With HSE06+D3(BJ), we obtain for tetragonal SrSb4O6Br2 in I4/mmm an enthalpy of formation of -1.50 eV/atom.